TaFe2Ru in No. 99 / r²SCAN / E_f: -0.16 eV per atom
Sc4Cu3In in No. 166 / r²SCAN / E_f: -0.32 eV per atom
CeAgAs2 in No. 129 / r²SCAN / E_f: -0.91 eV per atom
CrMn2As3 in P2/m / r²SCAN / E_f: -0.43 eV per atom
Y6BiP3Se2 in C2/m / r²SCAN / E_f: -1.84 eV per atom
V3Al in No. 11 / r²SCAN / E_f: -0.17 eV per atom
Cu2Br3F in No. 12 / r²SCAN+U+rVV10 / E_f: -0.72 eV per atom
CsRbPuBr6 in P-31c / r²SCAN+rVV10 / E_f: -1.79 eV per atom